Calculated properties

## AgZr2 intermetallic (space group Cmmm, #65)
DFT-PBEsol results
remark: doubtful: it includes the strain energy of another functional's geometry
ΔE relative to the I4/mmm configuration: 141.9 meV per atom

## RuCu2Al6 (space group Cmmm)
DFT-PBEsol results
remark: doubtful
ΔE relative to the I4/mmm configuration: -2.554 meV per atom